Computed values

Q: What does HSE06 give for a H interstitial defect (Hᵢ) in monoclinic hafnium oxide (P2₁/c)?
A: The net spin moment (charge +1) is 0 μB and the net spin moment (charge -1) is 0 μB.